crystal & symmetry & system & theory & remark & result \\
\hline
a-Si₃N₄ with 4.3 NH₂/nm² and 4.3 NH/nm² & - & reaction Ru(chd)(CO)3 → RuC9H8O3(NH2)* (in which the surface's Si-N bond parts, with what it took from the surface in brackets; Ru(chd)(CO)3 = tricarbonyl(1,3-cyclohexadiene)ruthenium) at a full inhibitor layer of acetylacetone (enol) (bound by Hacac + NH2* → C5H7O2* + NH3; 3.4 per nm²), less one molecule per cell,, surface cell area 1.16 nm² & ωB97M-V//r2SCAN+rVV10 & not checked against measurements; its edge-sharing tetrahedra may be unusually reactive; one patch of a glass that a learned potential made; the slab has a lower form & final-state energy with products adsorbed, relative to reactants at infinite separation 0.32 eV \\
rhombohedral ZnInGaO₄ & R3m & magnesium at an interstitial site (Mgᵢ), ordered cell, defect charge +2, defect density 1e20 cm⁻³, scattering by free carriers not included & r2SCAN + T-matrix and Boltzmann transport & this method missed its lab check on dopants that give free carriers; the defect's scattering is probably a little low; the real, disordered material conducts heat much less well & ⟨τph-def⁻¹⟩ at 0.5 THz 0.025 ns⁻¹; ⟨τph-def⁻¹⟩ at 1 THz 0.35 ns⁻¹; ⟨τph-def⁻¹⟩ at 1.5 THz 2.1 ns⁻¹; ⟨τph-def⁻¹⟩ at 2 THz 9.0 ns⁻¹; ⟨τph-def⁻¹⟩ at 3 THz 110 ns⁻¹; ⟨τph-def⁻¹⟩ at 4 THz 140 ns⁻¹ \\
dissociation of gaseous Ru(CO)₂(PF₃) into Ru(CO)(PF₃) and CO & - & - & ωB97M-V//ωB97X-D3(BJ) & not checked against measurements; a ground state's spin is unsure & bond cleavage energy at 0 K 1.55 eV \\
HfCl₃(NH₂)⁻(g) → HfCl₃(g) + NH₂⁻(g) & - & - & ωB97M-V//ωB97X-D3(BJ) & not checked against measurements & 0 K dissociation energy 4.67 eV \\
WSi2 & I4/mmm & free-standing 1.36 nm thick (110) film, 6 atomic layers, 300 K, current along [1-10] & PBEsol on rescaled r2SCAN geometries & not checked against measurements & ballistic conductance per unit width for a Fermi level shift of -0.2 eV 7.47 G₀/nm; ballistic conductance per unit width for a Fermi level shift of -0.1 eV 7.87 G₀/nm; ballistic conductance per unit width for a Fermi level shift of +0.1 eV 8.26 G₀/nm; ballistic conductance per unit width for a Fermi level shift of +0.2 eV 8.38 G₀/nm \\
face-centered cubic Li & - & - & PBEsol + Boltzmann transport & - & electron mean free path λ at 295 K, from the ρλ product and the phonon-limited resistivity 9.69 nm; λe (current-weighted, T = 295 K) 10.5 nm \\
Mg/O co-substituted B1-GaN (Mg on 2.08% of cation sites, O on 2.08% of anion sites) & - & cell and ions relaxed to zero stress, single Ga₄₇MgN₄₇O SQS cell & HSE06 on r2SCAN+rVV10 geometries & this method missed its lab check & theoretical energy gap (counting any defect levels) 2.0 eV \\
hydroxylated (001) surface of monoclinic HfO₂ with 7.6 bridging OH groups per nm² & - & surface Hf atom (bonded to 7 O; 1.5 Å below the surface's top heavy atom; one of 4 alike) & r2SCAN+rVV10 & - & smallest bonded Hf–O distance 2.01 angstrom; longest Hf–O bond length 2.27 angstrom \\
dication [Co(C₂H₃N₃)₂(H₂O)₄]²⁺ in water & - & octahedral, quartet, ligand bound by 2 ring N, protonated at ring N ×2; ligand, in any protonation state: 1,2,4-triazole & ωB97M-V/SMD//B3LYP-D4 with no outer waters & - & Wiberg bond order between cobalt and the coordinated ring nitrogen 0.21; min. Co–O(aqua) Wiberg bond order (WBO) 0.14; highest Wiberg bond index (WBI) between Co and a coordinated water molecule 0.15 \\
CH3C(CH3)N adsorbed on N-terminated ε-TaN(10-11) & - & - & rev-vdW-DF2 & - & net charge of the adsorbed species by Bader analysis -1.11 e; adsorption-induced work function shift Δφ for a surface area of 1.12 nm² per adsorbate -0.15 eV; wavenumber of the stiffest harmonic adsorbate mode 3027 cm^-1 \\
loss of one Cl atom from adsorbed SiHCl₃ to the Ir(111) surface, leaving SiHCl₂* and Cl* & - & - & rev-vdW-DF2 & it probably has a faster way to split; the saddle is mainly another motion than the bond's breaking & TS Cl···Si distance (bond cleavage) 2.07 angstrom; ν_imag of the transition state (magnitude, slab frozen) 154 cm^-1; q_Bader(ads) at the TS 0.00 e; zero-point energy contribution to the forward activation barrier -0.01 eV \\
bixbyite In2O3 & Ia-3 & N on O's site next to a vacancy of O, charge +1, C1 symmetry, atom: the defect's N, with 4 In as neighbours & r2SCAN meta-GGA & - & highest single-atom vibrational wavenumber with all other atoms frozen 644 cm^-1; Einstein wavenumber along the intermediate principal axis (all other atoms fixed) 542 cm^-1; single-atom vibrational frequency in the softest direction with all other atoms frozen 444 cm^-1 \\
TiO₂ in the rutile structure with Al on 2 of the Ti sites and 1 O site left vacant in 8 formula units & - & lowest-energy configuration found, (110) film coherently strained to MoO₂, space group P1 & DFT (PBEsol) & not checked against measurements & lowest non-acoustic phonon frequency at the gamma point (23-atom cell, LO-TO splitting omitted) 84 cm^-1; frequency of the highest zone-center optical mode (23 atoms per cell, no LO/TO splitting) 877 cm^-1 \\
wurtzite AlN(0001) slab between two IrAl(110) contacts held at equal potential & - & 8 cation planes thick, CsCl-type IrAl strained to fit the film, abrupt single-domain model, polarized from bottom to top, with one N moved from the film's outermost layer into the electrode at the bottom interface, one per 83 Å², neutral cell, planes counted from the interface that the polarization points away from & r2SCAN+rVV10 & not checked against measurements; the electrode is strained by up to 5.8%; an electrode reconstructed & defect-induced band-edge shift in cation plane 7 (referenced to EF) -0.01 eV; defect-induced band-edge shift in cation plane 8 (referenced to EF) 0.01 eV \\
reactant complex of the gas-phase ligand exchange Ru(EtCp)2 + AlCl3 → Ru(EtCp)Cl + Al(EtCp)Cl2 & - & total electron spin 0 & ωB97X-D3(BJ) & - & Al–C distance (bond formed in the reaction) 2.20 angstrom; Mayer bond order (MBO) of the Al–C bond created during the reaction 0.55 \\
gaseous HfCl2(NEtMe) & - & name: dichloro(ethylmethylamido)hafnium & ωB97X-D3(BJ) & - & zero-point energy 3.075 eV \\
Ta & Im-3m & in tension along [110], other stresses relaxed & r2SCAN meta-GGA & - & Young's modulus E in the linear elastic regime 180 GPa \\
Hf(NH)I* → HfNI* + H* on Hf/N-terminated HfN(100) & - & - & optB88-vdW//rev-vdW-DF2 & the same calculation in rev-vdW-DF2 missed its lab check; the program warned about an electronic state; the barrier may be too low, as DFT didn't follow the whole path & activation energy from the adsorbed reactant 1.10 eV \\
hexagonal ReB2 & P63/mmc & averaged over orientations, single crystal with fully diffuse surfaces & r2SCAN + a Boltzmann size-effect model & not checked against measurements; its bulk resistivity comes from a calculation that missed its lab check & electrical resistivity at T = 295 K for a square cross-section interconnect line with 5 nm width 38.3 μΩ-cm; electrical resistivity at T = 295 K for a square cross-section interconnect line with 10 nm width 23.7 μΩ-cm; electrical resistivity at T = 295 K for a square cross-section interconnect line with 20 nm width 16.3 μΩ-cm; electrical resistivity at T = 295 K for a square cross-section interconnect line with 50 nm width 11.9 μΩ-cm \\
gas-phase dissociation GaCl(OiPr) → GaCl + OiPr & - & - & ωB97M-V//ωB97X-D3(BJ) & not checked against measurements & bond cleavage energy at 0 K 1.45 eV \\
amorphous multicomponent oxide with In, Ga and Zn cations in a mole ratio of 4:2:3 & - & In atom (neighbours O at 2.09, 2.11, 2.12, 2.15 and 2.17 Å; nearest metal Zn at 3.07 Å; 3.59 Å from the defect) at interstitial H (charge +1; as a hydroxyl; nearest metals Zn at 2.3 Å, In at 2.6 Å, In at 2.6 Å, Zn at 2.6 Å and In at 3.0 Å) & HSE06 on r2SCAN geometries & such values missed their lab check, which had only other elements; a learned potential made the glass; the structure isn't a minimum in HSE06; includes a lasting rearrangement of the glass & C_Q (e²qQ/h) of ¹¹⁵In -209 MHz; EFG asymmetry parameter η 0.71 \\
isolated neutral V–Y atom pair & - & classical trajectories on the repulsive branch of the lowest potential curve found, Y impinging on stationary V, laboratory impact energy & scalar-relativistic r2SCAN & not checked against measurements & nuclear stopping cross section at 275 eV 492 eV Å²; nuclear stopping cross section at 824 eV 926 eV Å²; nuclear stopping cross section at 2745 eV 1670 eV Å²; nuclear stopping cross section at 8236 eV 2480 eV Å² \\
e + Ta(NH₂)₄ → NH₂ + Ta(NH₂)₃+ + 2e (dissociative ionization, gas phase) & - & - & PBE0-D3(BJ)//ωB97X-D3(BJ) & not checked against measurements & 0 K thermochemical threshold energy 9.43 eV \\
gaseous PtH2 & - & name: platinum dihydride & r2SCAN-D4//ωB97X-D3(BJ) & not checked against measurements & first vertical ionization energy 9.17 eV; IE_ad 9.17 eV; electron affinity (vertical) 0.57 eV; EA_adiab 0.95 eV; vertical photodetachment energy of the anion 1.98 eV \\